Simulation summary

r2SCAN predicts that BaCaSn2O6 (P4/mmm) has a me* of 0.22 m_e. optB88-vdW gives LuZnAlC2 (P-4m2) a me* of 0.44 m_e.